Calculated properties

| compound | system | theory | remark | relative energy ΔE referenced to AbbA BaC stacking [meV per unit cell] | perpendicular distance between facing atomic planes of neighbouring layers [Å] | electrostatic potential offset between vacuum plateaus (top minus bottom) [mV] |
|---|---|---|---|---|---|---|
| an antiparallel bilayer of CdBr2 on InSe with its upper layer shifted 1/6 of the cell's long diagonal from AbbA AcB stacking | sites lettered from the bottom, anions in capitals, strained to a common lattice, AbbA BaC is at 1/3 | r2SCAN+rVV10 | not checked against measurements | 46.01 | 3.587 | 37.7 |
| antiparallel bilayer of SnS2 on GaS midway between AbbA BaC and AbbA CbA stacking | anion positions in capital letters, lowest plane first, strained to remove the lattice mismatch | LDA | not checked against measurements | 14.99 | 3.064 | -48.2 |
| antiparallel bilayer of HfS2 on GaS with its upper layer shifted 5/6 of the cell's long diagonal from AbbA AcB stacking | sites lettered from the bottom, anions in capitals, strained to a common lattice, AbbA BaC is at 1/3 | r2SCAN+rVV10 | not checked against measurements | 33.49 | 3.439 | -76.9 |